| Crystal | Symmetry | Method | Remark | Energy of formation [eV per atom] | experimental value |
|---|---|---|---|---|---|
| α-molybdic oxide | Pnma | DFT (PBEsol) | doubtful: it includes the strain energy of another functional's geometry | -2.1 | formation enthalpy -745 kJ/mol (orthorhombic, 298 K) |
| rutile SnO2 | P42/mnm | r2SCAN+D3(BJ) | doubtful: it includes the strain energy of another functional's geometry | -2.0 | formation enthalpy -577.6 kJ/mol, or -1.995 eV/atom (tetragonal, 298.15 K) |
| Fe5La | P6/mmm | vdW-DF-C09 | - | 0.1 | - |
| SnGeP2 | I-42d | DFT (PBE) | doubtful: it includes the strain energy of another functional's geometry | 0.2 | - |
| Ni2CrP2O8 | P21/c | PBE+U | - | -2.2 | - |
| AlSc5N6 | P-3m1 | WC | doubtful: it includes the strain energy of another functional's geometry | -1.9 | - |
| W2VTlO8 | Imma | PBE+U | - | -2.1 | - |
| RbCs5I6 | P2/m | PET-MAD-S 1.6 (machine-learned potential) | - | -1.9 | - |
| Mo4Te3 | R-3m | PBE+D3(BJ) | - | 0.3 | - |
| BaPd2CS | P4mm | PET-MAD-S 1.6 (machine-learned potential) | - | -0.3 | - |
| ZnHgTe2 | P3m1 | WC | - | -0.3 | - |
| Cu2Ni | Fm-3m | DFT (PBE) | - | 0.4 | - |
| GeSn3S3Se5 | P3m1 | r2SCAN+rVV10 | doubtful: it includes the strain energy of another functional's geometry | -0.4 | - |
| Ba2LiNaSb2 | P-62m | DFT (PBEsol) | doubtful: it includes the strain energy of another functional's geometry | -0.9 | - |
| In2GaP3 | Imm2 | DFT-LDA | doubtful: it includes the strain energy of another functional's geometry | -0.3 | - |
| Cu3In4Sn | P4mm | PET-OMat-S (machine-learned potential) | doubtful: it includes the strain energy of another functional's geometry | 0.1 | - |